Computed values

We ran HSE06 on monoclinic NaS₆Ta (No. 9) and found that its computed E_gap is 2.79 eV.
We ran HSE06 on monoclinic Na₂PaSnTe₄ (No. 10) and found that its computed E_gap is 1.02 eV.
We ran HSE06 on tetragonal CaCeNb₂O₈ (No. 82) and found that its computed E_gap is 3.22 eV.
When rhombohedral I₈K₃PuRb₃ (No. 166) is calculated with r²SCAN+U, the computed E_gap is 1.00 eV.
When orthorhombic Ag₃LaY (No. 63) is calculated with r2SCAN, the computed E_gap is 0.00 eV.
We ran HSE06 on trigonal B₂K₃O₆Sc (No. 164) and found that its computed E_gap is 4.51 eV.
We ran HSE06 on triclinic C₄H₁₀N₄Na₂O₇ (No. 2) and found that its computed E_gap is 4.35 eV.
When Sr2BiAlS5 (Cmc21) is calculated with HSE06, the computed E_gap is 2.82 eV.
When BiSbS3 (Pnma) is calculated with GW (G0W0 from r²SCAN), the computed E_gap is 1.93 eV.
We ran HSE06 on rhombohedral CuScTe₂ (No. 160) and found that its computed E_gap is 0.68 eV.
We ran HSE06 on tetragonal Bi₄Ce₂Ni (No. 115) and found that its computed E_gap is 0.00 eV.
We ran HSE06 on monoclinic O₄Rb₄Ru (No. 12) and found that its computed E_gap is 2.06 eV.
We ran r²SCAN+U on monoclinic Ba₃CaCu₆La₂O₁₃ (No. 8) and found that its computed E_gap is 0.96 eV.
When hexagonal LaPPd (No. 194) is calculated with HSE06, the computed E_gap is 0.00 eV.
When triclinic phosphorus oxynitride (No. 1) is calculated with r2SCAN, the computed E_gap is 5.74 eV.
When tetragonal Al₂Y₃ (No. 140) is calculated with r2SCAN, the computed E_gap is 0.00 eV.
We ran HSE06 on triclinic C₂₀H₄₀N₄P₂ (No. 2) and found that its computed E_gap is 3.78 eV.
We ran HSE06 on rhombohedral As₂NbSc (No. 160) and found that its computed E_gap is 0.00 eV.
We ran HSE06 on monoclinic Cl₆CuPb₂ (No. 14) and found that its computed E_gap is 2.66 eV.
We ran HSE06 on CsNa2BiCl6 (R3) and found that its computed E_gap is 5.02 eV.
We ran GW (G0W0 from r²SCAN) on InSbS (Cm) and found that its computed E_gap is 1.41 eV.
When orthorhombic Ca₂In₂Y (No. 62) is calculated with r2SCAN, the computed E_gap is 0.00 eV.
We ran HSE06 on cubic Mn₇O₁₂Sr (No. 204) and found that its computed E_gap is 0.00 eV.
We ran HSE06 on orthorhombic CoFe₂MnP₂ (No. 26) and found that its computed E_gap is 0.00 eV.